Simulation summary

| Formula | Symmetry | Functional | Mean Bader basin volume (Zr) [Å³] | Mean Bader basin volume (Ru) [Å³] | Mean Bader basin volume (Ir) [Å³] |
|---|---|---|---|---|---|
| tetragonal ZrRuIr2 | P4/mmm | r²SCAN | 11.1 | 15.1 | 17.7 |